{"formula": "crystalline PtTa on amorphous HfSiO4 with 4.5 O/nm² between them", "xc": "r²SCAN with HSE06 band edges", "remark": "a learned potential made the glass; doubtful", "Schottky barrier to the valence band [eV]": 3.654}
{"formula": "amorphous HfSiO₄–Ta₃Cu interface", "xc": "r²SCAN with HSE06 band edges", "remark": "a learned potential made the glass; doubtful", "Schottky barrier to the valence band [eV]": 4.72}
{"formula": "AuZr on amorphous HfO2", "xc": "r²SCAN with HSE06 band edges", "remark": "a learned potential made the glass; doubtful", "Schottky barrier to the valence band [eV]": 4.251}
{"formula": "amorphous ZrO₂–crystalline Nb₃ZrC₄ interface, with 2 O/nm² at the interface", "xc": "r²SCAN with HSE06 band edges", "remark": "a learned potential made the glass; doubtful", "Schottky barrier to the valence band [eV]": 4.142}